DFT results

amorphous 2:1:1 indium-gallium-zinc oxide, O atom (bonded to 2 In and 1 Ga; 2.16 Å from the defect) at interstitial H (charge +1; as a hydroxyl; nearest metals Zn at 2.6 Å, In at 2.6 Å, In at 2.6 Å, Zn at 3.0 Å and Ga at 3.0 Å); LAK on r2SCAN geometries (remark: such values missed their lab check; a learned potential made the glass); quadrupole coupling C_Q of ¹⁷O: 3.98 MHz
gas-phase cleavage of MoCl4(NH2)⁺ into MoCl4 and NH2 with charge retention on NH2; ωB97M-V//ωB97X-D3(BJ) (remark: not checked against measurements); dissociation energy at 0 K: 3.95 eV